First-principles data

At the HSE06-D3(BJ)//r2SCAN+rVV10 level, the reaction Mo(PhEt)(PhEt·H)* + H2 → MoH(PhEt)(PhEt·H)* + H* (with that H on an atom that held the fragment) on methylated amorphous SiO2 (a model of SiOCH), with 2.8 Si-CH3 and 1.4 OH per nm², carrying the product of O-H* + Mo(PhEt)2 → O-Mo(PhEt)(PhEt·H)* (1.45 nm² supercell) (remark: not checked against measurements; a lower path may exist; one patch of a glass that a learned potential made; the precursor's own reaction is doubtful; the slab may have a lower form) shows an activation energy from the adsorbed state of 1.12 eV and a transition-state energy referenced to the reactants at infinite separation of 1.03 eV.